Task: estimate the PET-OMat-S (machine-learned potential) result for Al₃BN₂As₂ (No. 8) (remark: without LO-TO splitting).
Answer: highest Γ-point phonon frequency 778 cm^-1